Simulation summary

With PBE, we obtain for ordered Ga0.375Al0.625Sb0.875As0.125 in P1 a ΔE_mix vs. Cm Ga3Al5Sb8 and Cm Ga3Al5As8 of 13.93 meV/atom.